Calculated properties

When MgNi2Cl6 (C2/m, No. 12) is calculated with r2SCAN+U (remark: the magnetic order is undecided), the largest site-resolved magnetic moment is 1.68 μB, the spontaneous magnetization is 0.00 T and the energetic preference for ferromagnetism over the lowest-lying alternative ordering is 0.0 meV per magnetic atom.